Simulation summary

With DFT-r2SCAN, we obtain for Sr5SnGe2 (space group I4/mcm) a mean Bader basin volume (Sr) of 23.7 Å³, a mean Bader basin volume (Sn) of 71.6 Å³ and a mean Bader basin volume (Ge) of 42.8 Å³.

With DFT-r2SCAN, we obtain for Sr$_{6}$RhPt$_{2}$ (space group #162) an interband ε2 (0.5 eV) of 34, an interband ε2 (0.75 eV) of 33, an interband ε2 (1 eV) of 22, an interband ε2 (1.25 eV) of 18, an interband ε2 (1.5 eV) of 14 and an interband ε2 (2 eV) of 8.4.

With r2SCAN+rVV10, we obtain for SnSb$_{2}$F$_{8}$ (space group #12) a distance to the next valence band of 0.29 eV.

With DFT-r2SCAN, we obtain for Fe$_{2}$IrZn (space group #123) a resistivity times mean free path along worst axis of 14.0 ×10⁻¹⁶ Ω m² and a spin polarisation of current of 37 %.

Calculations on RbYMgBr6 (space group P-31c) with r2SCAN+rVV10 yield an energy of formation of -1.96 eV/atom.

With r2SCAN shifted to the HSE06 gap, we obtain for SrTiF$_{6}$ (space group #166) an onset of direct absorption at 1 per μm of 6.79 eV, a theoretical onset above band gap of 0.21 eV, an onset of direct absorption at 10 per μm of 6.99 eV, a direct absorption at 589 nm of 0.00 per μm and an efficiency of an ideal solar cell 0.5 μm thick by direct absorption of 0.0 %.

With DFT-r2SCAN, we obtain for Co$_{3}$Ni$_{2}$ (space group #123) an interband ε2 (0.5 eV) of 63, an interband ε2 (0.75 eV) of 47, an interband ε2 (1 eV) of 33, an interband ε2 (1.25 eV) of 27, an interband ε2 (1.5 eV) of 24 and an interband ε2 (2 eV) of 22.

Calculations on BaZnGe (space group P63/mmc) with DFT-r2SCAN yield a nearest neighbours (Zn–Ge) of 2.55 Å, a nearest neighbours (Ba–Ge) of 3.53 Å and a nearest neighbours (Ba–Zn) of 3.53 Å.

Calculations on IrZn$_{15}$ (space group #187) with DFT-r2SCAN yield a mean Bader basin volume (Ir) of 20.2 Å³ and a mean Bader basin volume (Zn) of 13.5 Å³.

With DFT-r2SCAN, we obtain for Ca$_{2}$MnRh$_{4}$As$_{3}$ (space group #115) an electrons per atom (filled shells, Mn 3d) of 5.6, a band centre from the Fermi level (filled shells, Mn 3d) of -2.99 eV, an electrons per atom (filled shells, Rh 4d) of 8.4, a band centre from the Fermi level (filled shells, Rh 4d) of -2.86 eV, an electrons per atom (filled shells, As 4s) of 1.6 and a band centre from the Fermi level (filled shells, As 4s) of -12.10 eV.

Calculations on Ni$_{2}$ZnIn$_{2}$ (space group #71) with DFT-r2SCAN yield an interband ε2 (3 eV) of 19 and an interband ε2 (5 eV) of 7.4.

With DFT-r2SCAN, we obtain for CsRb$_{2}$YF$_{6}$ (space group #12) a mean electron mass of 0.55 m_e.

Calculations on ReNCl$_{4}$ (space group #79) with r2SCAN+rVV10 yield a gap slope with pressure of -84.0 meV/GPa, a theoretical gap slope with log volume of 1.30 eV, a theoretical least direct gap slope with log volume of 0.80 eV and a hydrostatic bulk modulus of 15.5 GPa.

Calculations on AuZn$_{12}$Ga$_{6}$ (space group #148) with DFT-r2SCAN yield a resistivity times mean free path along worst axis of 19.9 ×10⁻¹⁶ Ω m².

With DFT-r2SCAN, we obtain for Ru2ZnSi (space group Cmcm) a mean Bader charge (Ru) of -0.56 e, a mean Bader charge (Zn) of 0.43 e and a mean Bader charge (Si) of 0.70 e.

Calculations on Ca$_{2}$Mn$_{2}$O$_{2}$SeS (space group #8) with DFT-r2SCAN yield an electrons per atom (filled shells, S 3p) of 5.3 and a band centre from the valence band top (filled shells, S 3p) of -2.79 eV.

With DFT-r2SCAN, we obtain for Sc$_{2}$Mo$_{4}$Al$_{3}$C$_{3}$ (space group #63) a permittivity at 633 nm (ε1) of 0.16 and a permittivity at 633 nm (ε2) of 19.

With DFT-r2SCAN, we obtain for CuAg$_{4}$Au$_{5}$ (space group #123) an electrons per atom (filled shells, Cu 3d) of 9.8, a band centre from the Fermi level (filled shells, Cu 3d) of -2.52 eV, an electrons per atom (filled shells, Ag 4d) of 9.9, a band centre from the Fermi level (filled shells, Ag 4d) of -4.66 eV, an electrons per atom (filled shells, Au 5d) of 9.8 and a band centre from the Fermi level (filled shells, Au 5d) of -4.47 eV.

Calculations on AuAsO$_{2}$ (space group #5) with r2SCAN+rVV10 yield a mean Bader basin volume (Au) of 27.1 Å³, a mean Bader basin volume (As) of 11.4 Å³ and a mean Bader basin volume (O) of 15.1 Å³.

With r2SCAN+rVV10 shifted to the HSE06 gap, we obtain for BaDy$_{2}$Se$_{4}$ (space group #62) a refractive index at 589 nm (along a) of 2.63, a refractive index at 589 nm (along b) of 2.71 and a refractive index at 589 nm (along c) of 2.69.

Calculations on Y$_{8}$AgGe$_{3}$Te$_{4}$ (space group #166) with r2SCAN+rVV10 yield a mean Bader charge (Y) of 1.71 e, a mean Bader charge (Ag) of -1.53 e, a mean Bader charge (Ge) of -2.13 e and a mean Bader charge (Te) of -1.44 e.

Calculations on SrNi$_{4}$Ga$_{6}$ (space group #187) with DFT-r2SCAN yield a permittivity at 633 nm (ε1) of -11 and a permittivity at 633 nm (ε2) of 19.

With r2SCAN+rVV10, we obtain for Y$_{2}$MnFe (space group #160) a mean interband ε2 from 800 to 2500 nm of 30.

With r2SCAN+U+rVV10, we obtain for Cu5MoCl12 (space group C2/m) a mean Bader basin volume (Cu) of 11.1 Å³, a mean Bader basin volume (Mo) of 13.6 Å³ and a mean Bader basin volume (Cl) of 26.0 Å³.